First-principles data

Crystal & System & Theory & Upward displacement of the Br atom at 16.5 fs [angstrom] & Upward displacement of the Br atom at 35.34 fs [angstrom] & Upward displacement of the Br atom at 53.53 fs [angstrom] & Upward displacement of the Br atom at 79.4 fs [angstrom] & Upward displacement of the Br atom at 110.61 fs [angstrom] & Upward displacement of the Br atom at 140.23 fs [angstrom] \\
\hline
initially clean Mo(110) with 3.6 Br atoms added per nm² & recoil ejection of Br from the surface, single trajectory, topmost Br bonded to 3 Mo atoms of the slab and given 4.458 eV of kinetic energy along the outward normal, 0.84 nm² supercell, T = 0 K & r2SCAN molecular dynamics & 0.53 & 1.06 & 1.50 & 2.03 & 2.57 & 3.00 \\